Calculated properties

[r2SCAN molecular dynamics] a-SiO₂ bearing 4.1 Si–CH₃ groups per nm², one impact of a neutral 35 eV Ar atom, normal incidence, aimed 0.1 Å from the middle of the widest gap between the top atoms, path passing 1.83 Å from O 1.7 Å below the top and 1.53 Å from O 2.5 Å below the top, slab at 0 K (remark: one trajectory, not a mean; a learned potential made the glass): maximum depth d_max of Ar below the topmost host atom (negative above it) = 3.37 angstrom, projectile–C d_min over the whole run = 2.98 angstrom, projectile–H d_min over the whole run = 2.12 angstrom, projectile–O d_min over the whole run = 1.64 angstrom, projectile–Si d_min over the whole run = 1.67 angstrom
[DFT-HSE06] monoclinic HfO₂ in P2₁/c, complex of substitutional S on the O site and substitutional Nb on the Hf site, charge 0, spin 1/2, on the O site with 3 Hf at a mean 2.08 Å, about C1 symmetry, nucleus: O with 1 Nb at 2.11 Å and 3 Hf at 2.15 to 2.24 Å, 2.11 Å from the atom with the most spin, the lower in isotropic coupling's size of 2 such: a_iso(¹⁷O) = -0.46 MHz, axial component of the ¹⁷O hyperfine tensor, (A∥ − A_iso)/2 = -3.00 MHz, nuclear quadrupole coupling constant of ¹⁷O = 0.99 MHz, quadrupolar asymmetry parameter η_Q = 0.42, Voronoi spin population of the atom = 0.021 electrons, p contribution to the site's PAW-sphere spin magnetisation = 0.003 electrons
[DFT-r2SCAN] Ga-Zn-O in the amorphous phase (Ga:Zn at. ratio 1:2), Ga atom (with a share of the trapped electrons; neighbours O at 1.89, 1.90 and 1.95 Å; nearest metal Zn at 2.34 Å; 1.94 Å from the defect) at an O vacancy (charge 0; the missing O was bonded to 2 Ga and 1 Zn; nearest metals Zn at 1.5 Å, Ga at 1.9 Å, Ga at 2.4 Å, Ga at 2.9 Å and Zn at 3.2 Å) (remark: such values missed their lab check; a learned potential made the glass; includes a lasting rearrangement of the glass): ⁷¹Ga quadrupolar coupling constant C_Q = -29.1 MHz, η_Q = 0.15
[RPBE at r2SCAN's lattice] AlAs, complex of an Al-site vacancy and substitutional Si on the Al site, defect charge 0, Cs point symmetry (remark: the ground state's spin is unsure): mean Si–As distance over 4 neighbors of the defect Si atom in a 64-site cell with one k-point = 2.408 angstrom
[BEEF-vdW on rev-vdW-DF2 geometries] bare (0001)-oriented titanium surface, ordered monolayer of the thiol C6H6S (R-SH → RS* + ½ H2, R = phenyl), 4.49 molecules per square nanometre, with 2 in the computational cell (remark: not checked against measurements; r2SCAN+rVV10's magnetism here may be an artefact): bare-substrate work function = 4.53 eV
[DFT-r2SCAN] amorphous In-Ga oxide (In:Ga = 1:5), O atom (bonded to 1 In and 2 Ga; 3.54 Å from the defect) at interstitial H (charge -1; as a hydroxyl; nearest metals Ga at 2.5 Å, In at 2.7 Å, Ga at 2.7 Å, Ga at 2.9 Å and Ga at 2.9 Å) (remark: such values missed their lab check; a learned potential made the glass; metals trap two of the electrons, and in HSE06 such forms are almost never as stable as charge +1): NQCC C_Q for ¹⁷O = 5.76 MHz, η_Q = 0.40
[PBEsol ΔSCF on HSE06 geometries] crystalline Si(001) with a nitrided SiO₂ overlayer, Si atom (bonded to 2 O at 1.62 to 1.66 Å and 2 Si at 2.34 Å; bonded to the added O; 1.3 Å into the Si from the interface) at a regular Si-Si bond with added O (charge 0; 1.1 Å into the Si from the interface) in a stack (remark: atoms' shifts narrowly missed their lab check; one small model of the interface; the frozen core made Si's shifts 12% too large in test molecules): Si 2p core-level shift (CLS) referenced to the same atom in the defect-free cell = 0.59 eV, Si 2p binding-energy shift excluding final-state screening, vs. the same atom with no defect = 0.18 eV, core-hole screening contribution to the Si 2p shift with respect to the same atom in the absence of the defect = 0.41 eV
[DD-r2SCAN] monoclinic ZrO2 in P21/c, As on O's site, on the O site with 3 Zr neighbours at a mean 2.09 Å, net spin 1 μB at charge +2 and 0 μB at charge +1 (remark: it has rearranged away from the named sites; one charge is never the lowest (negative U); such values missed their lab check): free-to-bound emission linewidth at 0 K (electron capture in charge state +2) = 0.41 eV
[DFT-HSE06] Ga dangling bond with As_3 back-bonding and an added Cl, near the Al₂O₃-on-In₀.₅Ga₀.₅As(110) interface, 1.1 Å deep in In₀.₅Ga₀.₅As, from interface 1 at its top (110) face bordering Al₂O₃ (remark: one site in one model; shallow levels aren't counted; a lower structure may be missing; the passivant also bonds to other atoms): lowest-energy charge state over the entire In₀.₅Ga₀.₅As bandgap = 0.00 e
[DFT-r2SCAN] cubic Mo in Im3̄m, pair of substitutional Ti and S atoms on the Mo sublattice, cell with 108 lattice sites, actual separation 4.30 Å, nominal site separation 4.46 Å, 2 mutual host neighbours (remark: this method missed its lab check on indium's pairs in Cu and Ag): binding energy (positive for attraction) = -0.011 eV
[DFT-HSE06] alpha-Al₂O₃, Mo interstitial, charge +1, spin 1/2, about Ci symmetry, nucleus: Al with 6 O at 1.84 to 1.97 Å, 3.69 Å from the atom with the most spin, mean of 2 alike: ²⁷Al quadrupolar coupling constant = -2.94 MHz, quadrupolar asymmetry parameter η_Q = 0.87, Voronoi spin population of the atom = 0.002 electrons, s-orbital spin population in the atom's PAW sphere = 0.001 electrons, p contribution to the site's PAW-sphere spin magnetisation = 0.001 electrons
[binary-encounter-Bethe (BEB) theory on G0W0 levels//ωB97X-D3(BJ)] gaseous GeBr4, name: germanium tetrabromide (remark: not checked against measurements): electron-impact ionization rate constant (Maxwellian EEDF, T_e = 2 eV) = 5.3e-16 m³/s, electron-impact ionization rate constant (Maxwellian EEDF, T_e = 3 eV) = 4.8e-15 m³/s, electron-impact ionization rate constant (Maxwellian EEDF, T_e = 5 eV) = 3.2e-14 m³/s, electron-impact ionization rate constant (Maxwellian EEDF, T_e = 10 eV) = 1.6e-13 m³/s
[DFT-r2SCAN] an O vacancy near the interface of HfO2/SiO2 on Si0.75Ge0.25(001) strained to Si, 2.6 Å into the amorphous SiO2 from interface 1, the upper (001) face of Si0.75Ge0.25 against SiO2, total charge 0, reaction: among the atoms of Si-Si + HF, a step that breaks F-H and forms Hf-O, O-Hf, Si-H and Si-F (remark: one path at one site in one model; the reactants have a lower arrangement; not checked against measurements): E_IS − E(site⁰) − E(HF, gas) = 0.22 eV
[optB88-vdW//rev-vdW-DF2] the reaction HCOOH* → HCOO* + H* on Rh(111) precovered with 3.0 CH2CHCH2 per nm², 1.01 nm² cell (remark: the same calculation in rev-vdW-DF2 missed its lab check on clean surfaces' barriers): activation barrier relative to the adsorbed reactant = 0.20 eV, reverse activation energy relative to the separately adsorbed products = 0.97 eV, ΔΔE_TS (covered − clean, each vs. gas phase) = -0.11 eV
[HSE06 (relaxed in HSE06)] interstitial O in amorphous InGaZnO4 (cooled at 270 K/ps), at a site where it rests at charge 0 as a peroxide ion, with O bonded to Ga at 1.84 Å, Zn at 2.01 Å, and O bonded to In at 2.13 Å (remark: a learned potential made the glass; not checked against measurements, and a related check on crystals missed; one site in one model; a lower form of another sort isn't counted): effective correlation energy U = -0.69 eV
[HSE06 on r2SCAN geometries] amorphous In-Ga oxide (In:Ga = 1:2), H atom (neighbours Ga at 1.56 Å (which has 3 O); nearest O at 2.69 and 2.71 Å) at an O vacancy holding one H (charge +1; as H on metal; the missing O was bonded to 3 Ga; nearest metals Ga at 1.6 Å, Ga at 2.8 Å, Ga at 2.9 Å, In at 3.1 Å and Ga at 3.5 Å) (remark: such values missed their lab check, which had only other elements; a learned potential made the glass): ²H quadrupole coupling constant C_Q = 0.079 MHz, η_Q = 0.10
[r2SCAN+rVV10] bare TiN(100), Si atom (in C4H13N2Si; bonded to H and 2 N, and to Ti of the surface) of the adsorbed product of the step SiH(NMe2)3 → SiH(NMe2)2* + NMe2*, coverage 0.86 per nm² (remark: the program warned about the relaxation's electronic state; the product may have lower forms): r(Si-H) = 1.51 angstrom, min. Si-N bond distance = 1.74 angstrom, d_max(Si–N) = 1.90 angstrom, d(Si–Ti_surf) = 2.61 angstrom, perpendicular height above the outermost heavy atom of the adsorbate-free substrate = 2.4 angstrom
[DFT-r2SCAN] substitutional hafnium (Hf_Ga) near the interface in an amorphous Al₂O₃-on-InGa₃Zn₂O₈ stack, both layers amorphous, at a depth of 0.2 Å in amorphous InGa₃Zn₂O₈ from interface 1, 4-fold coordinated by O (remark: one site in one model; shallow levels aren't counted): lowest-formation-energy charge state across the whole amorphous InGa₃Zn₂O₈ band gap = 1 e
[HSE06 on r2SCAN geometries] amorphous In-Ga-Zn oxide (In:Ga:Zn = 1:1:4), O atom (bonded to 1 Ga and 3 Zn; 2.83 Å from the defect) at an O vacancy holding one H (charge -1; as H on metal; the missing O was bonded to 1 Ga and 2 Zn; nearest metals Ga at 1.6 Å, Zn at 1.7 Å, Zn at 2.3 Å, Zn at 3.1 Å and Zn at 3.2 Å) (remark: such values missed their lab check; a learned potential made the glass; metals trap two of the electrons, and in HSE06 such forms are almost never as stable as charge +1): NQCC C_Q for ¹⁷O = 2.58 MHz
[DFT-r2SCAN] a-In–Ga–Zn–O with cation ratio In:Ga:Zn = 2:1:3, O atom (bonded to 2 In and 2 Zn; 3.16 Å from the defect) at interstitial H (charge -1; as H on metal; nearest metals Zn at 1.6 Å, In at 1.9 Å, In at 3.1 Å, In at 3.3 Å and Zn at 3.5 Å) (remark: such values missed their lab check; a learned potential made the glass; usually not the lowest form at this charge): NQCC C_Q for ¹⁷O = 3.02 MHz, η_Q = 0.46
[r2SCAN+rVV10//rev-vdW-DF2] IrH(CO)₄* → Ir(CO)₄* + H* on Ir(111) precovered with 5.8 NH/nm², surface cell area 1.03 nm² (remark: the same calculation in rev-vdW-DF2 missed its lab check on clean surfaces' barriers; the layer rearranges into a higher form than its reference, and a lower one may exist; the clean surface's value is doubtful): ΔΔE_TS (covered − clean, each vs. gas phase) = 0.58 eV
[LAK on r2SCAN geometries] In-Zn-O in the amorphous phase (In:Zn at. ratio 1:2), Zn atom (neighbours O at 1.91, 1.98, 2.02 and 2.10 Å; nearest metal In at 2.91 Å; 2.51 Å from the defect) at an O vacancy (charge +2; the missing O was bonded to 1 In and 3 Zn; nearest metals Zn at 2.5 Å, In at 2.8 Å, Zn at 2.9 Å, Zn at 3.0 Å and Zn at 3.1 Å) (remark: such values missed their lab check; a learned potential made the glass): nuclear quadrupole coupling constant C_Q of ⁶⁷Zn = 55.3 MHz, η_Q = 0.27
[PBEsol on HSE06 geometries] 4H-SiC, Ta interstitial, 4H polytype, charge +2, spin 1/2, about Cs symmetry, nucleus: Ta with 6 C at 2.03 to 2.50 Å and 5 Si at 2.26 to 2.51 Å, part of the defect and with the most spin (remark: transition-metal guests' couplings missed their lab check; much of the isotropic part may be the PAW potential's error; the PAW potential made test molecules' isotropic parts too large; the orbital term is left out, and may be large; the isotropic part lacks core polarization): isotropic hyperfine coupling constant of ¹⁸¹Ta = -113 MHz
[DFT-PBEsol] a single Ti adatom at an A step (with a square microfacet) of Zr(0001) (remark: the same calculation in r2SCAN+rVV10 missed its lab check on barriers; functionals disagree on its spin): activation energy for adatom hopping along the foot of the step = 0.401 eV, step-descent barrier by hopping, from the upper step edge = 0.351 eV, E_ex for descent of the step (from the upper edge) = 0.318 eV